CoPt8 (space group I4/mmm), +1.5% biaxial strain in the (001) plane, other dimensions held by PBEsol+DMFT -> largest lasting moment of a d shell in the paramagnet 1.847 μB, largest instantaneous moment of a d shell 2.029 μB